Compound; Space group; System; Theory; Remark; Result
Ta4W3; Cm; (010) surface, 4.8 Å film; HSE06 hybrid DFT; doubtful: it includes the strain energy of another functional's geometry; surface energy per unit area 3.54 J m⁻²
monoclinic AlB5N6; #5; substitutional In impurity at the B site (In_B) (site 2 of 3), 1/20 substitution; r2SCAN meta-GGA; -; "unit cell dimension a 8.497 Å; lattice constant b 3.825 Å; unit-cell edge length c 5.362 Å; avg. dopant–NN distance (4 neighbors) 1.999 Å; volume change per atom 4.848 %"
triclinic Ta2TiPt2Se10; #1; neutral Pt monovacancy (V_Pt) (site 1 of 2), supercell of 30 atoms; HSE06+D3(BJ); -; near-Fermi-level density of states (DOS, window half-width ≈ 0.4 eV) 0.167 states/eV per atom
AgZn2GaS4; I-42m; -; HSE06 hybrid DFT; -; "unit cell dimension a 5.583 Å; unit-cell edge length c 10.69 Å; density 4.352 g cm⁻³; mean nearest-neighbour distance 2.337 Å; shortest interatomic contact 2.286 Å"
CdHg2STe2; Imm2; (100) surface, 6.7 Å film; HISS+SOC; -; calculated VBM–CBM gap 1.45 eV
Ga5AsNSb3; Cm; -; DFT (PBEsol); doubtful: the cell and its end members may not have kept one structure; energy of mixing ΔE_mix (reference states: Ga5As2Sb3 and Ga5N2Sb3, both in space group Cm) 0.107 meV atom⁻¹
cubic PdP2; #205; substitutional Ag impurity at the Pd site (Ag_Pd), dopant: Ag, 25%; r2SCAN meta-GGA; -; "unit cell dimension a 5.804 Å; avg. dopant–NN distance (6 neighbors) 2.505 Å; volume change per atom 3.547 %"
tetragonal SnZn2HgS4; #111; -; HSE06 hybrid DFT; -; highest phonon frequency at q = 0 for the cell used in the calculation 287.1 cm-1